2H-AlN, Be_Al-Sc_Al pair, charge +1, spin 1, about C1 symmetry, nucleus: N with 3 Al at 1.89 Å, with the most spin by DD-PBE0 on HSE06 geometries → ¹⁴N isotropic hyperfine coupling constant 10.5 MHz, ¹⁴N dipolar HFCC A_dip (A∥ = A_iso + 2A_dip) 17.6 MHz, ¹⁴N NQCC 5.77 MHz, integrated spin magnetization in the atom's Voronoi volume 0.763 electrons
h-BN (P6₃/mmc, No. 194), Si_B-V_B pair, at the measured lattice, charge -3, spin 1/2, about C1 symmetry, nucleus: N with 2 B at 1.41 to 1.45 Å and 1 Si at 1.71 Å, 1.71 Å from the atom with the most spin by HSE06 → ¹⁴N isotropic hyperfine coupling constant 5.54 MHz, ¹⁴N dipolar HFCC A_dip (A∥ = A_iso + 2A_dip) 1.86 MHz, integrated spin magnetization in the atom's Voronoi volume 0.032 electrons, s-orbital spin population in the atom's PAW sphere 0.002 electrons, atomic p spin population ρ_p (PAW sphere) 0.019 electrons
wurtzite GaN (P6₃mc, No. 186), Ir_Ga, charge +1, spin 1/2, about Cs symmetry, nucleus: N with 1 Ir at 1.97 Å and 3 Ga at 1.98 to 1.99 Å, 1.97 Å from the atom with the most spin by HSE06 → ¹⁴N isotropic hyperfine coupling constant 0.44 MHz, ¹⁴N dipolar HFCC A_dip (A∥ = A_iso + 2A_dip) 3.02 MHz, ¹⁴N NQCC 2.67 MHz, η_EFG 0.04, integrated spin magnetization in the atom's Voronoi volume 0.054 electrons, s-orbital spin population in the atom's PAW sphere 0.001 electrons